DFT results

| crystal | symmetry | system | method | remark | result | measured |
|---|---|---|---|---|---|---|
| EuPd5 | P6/mmm | +1% biaxial strain in the (0001) plane | PBEsol | - | density of states within about 0.2 eV of the Fermi level 2.712 states/eV per atom; spin polarisation near the Fermi level 67.63 %; largest spin moment on one atom 6.412 μB; energy relative to the unstrained cell 2.132 meV/atom; mean in-plane stress, positive in tension 2.137 GPa | - |
| Hf₂Sn | I4/mmm | biaxially strained by -1.5% in the (001) plane | WC | doubtful: the average over energy may be far from the value at the Fermi level itself, and can even change the other way | density of states within about 0.2 eV of the Fermi level 0.519 states/eV per atom | - |
| Mn₄N | Pm3̄m | ε_[111] = +0.8%, uniaxial | HSE06 | - | density of states within about 0.2 eV of the Fermi level 0.517 states/eV per atom; spin polarisation near the Fermi level -81.37 %; largest spin moment on one atom 4.181 μB | unstrained Mn4N (Pm-3m): ordered moment = 3.8 μB (for Mn, 1a site) |
| SnTe2 | P63mc | +3% uniaxial strain along [0001] | HSE06+D3(BJ) | - | density of states within about 0.2 eV of the Fermi level 0.245 states/eV per atom | - |
| TiNiZn₅ | P4/mmm | biaxially strained by +0.8% in the (001) plane | r2SCAN | - | density of states within about 0.2 eV of the Fermi level 0.412 states/eV per atom; mean in-plane stress, positive in tension 0.529 GPa | - |
| RbTaH6 | Pmmm | at 2.5 GPa | LDA | - | density of states within about 0.2 eV of the Fermi level 0.273 states/eV per atom | - |
| ordered Sn₀.₅Ge₀.₅GaP₂ | Fmm2 | - | LAK | - | density of states within about 0.2 eV of the Fermi level 0.239 states/eV per atom | - |
| InGa3BAs5 | R3m | at 8 GPa | mBEEF | - | density of states within about 0.2 eV of the Fermi level 0.024 states/eV per atom | - |
| Sr₂Ga₂Bi | Cmmm | biaxially strained by +2% in the (001) plane | HSE06 | - | density of states within about 0.2 eV of the Fermi level 0.433 states/eV per atom; energy relative to the unstrained cell 4.230 meV/atom; mean in-plane stress, positive in tension 1.296 GPa | - |
| Ta₇Co | I4/mmm | - | vdW-DF2 | - | density of states within about 0.2 eV of the Fermi level 0.902 states/eV per atom; spin polarisation near the Fermi level -0.89 %; largest spin moment on one atom 0.718 μB | - |
| CoPd₂PtTe₆ | R3̄ | pressure: 2 GPa | PBEsol | doubtful | density of states within about 0.2 eV of the Fermi level 0.471 states/eV per atom | - |
| WV₂S₂Se₄ | P3m1 | - | LDA | - | density of states within about 0.2 eV of the Fermi level 0.363 states/eV per atom; spin polarisation near the Fermi level -13.25 %; largest spin moment on one atom 0.811 μB | - |